compound & symmetry & system & functional & remark & result \\
\hline
In4Ga4As3Sb5 & Pmm2, no. 25 & - & LDA & - & theoretical ε(lowest unoccupied) − ε(highest occupied) 0.000 eV \\
SrMg2Ti2O7 & Imm2, no. 44 & Vac(Ti)⁰ defect, 24-atom cell & r2SCAN+D3(BJ) & - & total spin magnetic moment of the cell 4 μB; largest atomic spin magnetic moment 0.696 μB \\
KZnSb & P-6m2, no. 187 & Li(Zn) defect, 1 in 8 & HSE12s & - & theoretical ε(lowest unoccupied) − ε(highest occupied) 0.000 eV \\
PdAuCu2In4Sn8 & C2/m, no. 12 & - & MS-B86bl & - & DOS within ~0.4 eV of E_F 0.448 states/eV per atom \\
W4Se5Te3 & Cm, no. 8 & P(Se) defect (site 2 of 5), 20% P & r2SCAN+D3(BJ) & - & cell parameter a 27.46 Å; cell length b 3.398 Å; cell parameter along the c axis 5.824 Å; average bond length at the dopant site (3 nearest neighbors) 2.385 Å; volumetric strain based on volume per atom -0.957 % \\
Li6VSbO8 & P2, no. 3 & - & PBEsol & doubtful & effective mass of electrons 2.58 m_e \\
molybdenum diphosphide & P2_1, no. 4 & - & r2SCAN & - & V/N 15 A^3/atom \\
FePt2(110) surface & I4/mmm, no. 139 & 9.6 Å film & MACE-MPA-0 (machine-learned potential) & - & specific surface energy 2.1 J/m2 \\
Hf3S5Te & P3m1, no. 156 & As(S) defect (site 3 of 5), 1 in 20 & HSE06+D3(BJ) & - & substitution energy E_sub 2.9 eV \\
Sn4GeSi7 & Cm & - & LDA & - & DOS within ~0.4 eV of E_F 0.088 states/eV per atom \\
Ba2NiPtO6 & P3m1, no. 156 & - & GW (G₀W₀@PBEsol) & - & theoretical energy band gap 2.2 eV \\
LaIrAl(10-10) surface & P-62m, no. 189 & 6.1 Å film & r2SCAN & - & average nearest-neighbor distance 2.724 Å; distance between the top and bottom atomic planes of the slab 5.017 Å; shortest interatomic distance 2.563 Å \\
trilithium arsenide(0001) surface & P6_3/mmc, no. 194 & 11.7 Å film & PBEsol & - & average nearest-neighbor distance 2.524 Å; distance between the top and bottom atomic planes of the slab 10.14 Å; shortest interatomic distance 2.496 Å \\
InAl2Ga2P3As2 & Cm & - & PBEsol & doubtful & effective mass of electrons 0.11 m_e \\
La3InGe & Fmmm & (110) surface, 11.6 Å film & r2SCAN & - & average nearest-neighbor distance 3.016 Å; distance between the top and bottom atomic planes of the slab 10.82 Å; shortest interatomic distance 2.848 Å \\
Y4AlSe2(110) surface & Cmcm, no. 63 & 7.6 Å film & HSE06 & - & theoretical energy band gap 0.0 eV \\
MgIn2Bi & P4/mmm & Ge substituting for In, 1 in 16 & PBEsol & doubtful & substitution energy E_sub 0.3 eV \\
Pb7S5SeTe & Imm2, no. 44 & Vac(S)⁰ defect (site 2 of 5), 28-atom cell, from the pure elements & LDA & doubtful: it includes the strain energy of another functional's geometry & energy of formation 2.7 eV \\
YCu2Zn(100) surface & Pnma, no. 62 & 3.4 Å film & HSE12+SOC & doubtful: it includes the strain energy of another functional's geometry & specific surface energy 1.3 J/m2 \\
Sc6RhTe2 & P31m & - & r2SCAN & - & DOS within ~0.4 eV of E_F 0.967 states/eV per atom \\
In4AlN5 & Cm, no. 8 & - & HSE06 & - & E_f -0.2 eV per atom \\
Nb5S2 & I4/mmm, no. 139 & - & MACE-MPA-0 (machine-learned potential) & - & polycrystalline shear modulus in the Voigt-Reuss-Hill approximation 48.79 GPa; polycrystalline Young's modulus (Hill) 125.7 GPa; elastic stiffness c11 240.1 GPa; elastic stiffness c12 81.62 GPa; elastic stiffness c13 46.74 GPa; elastic stiffness c33 121.3 GPa \\
Y4HfN5(110) surface & I4/m, no. 87 & 16.0 Å film & r2SCAN & - & workfunction 1.9 eV \\
RbNbS3(010) surface & Cmc2_1, no. 36 & 18.2 Å film & SevenNet-0 (machine-learned potential) & - & specific surface energy 0.1 J/m2 \\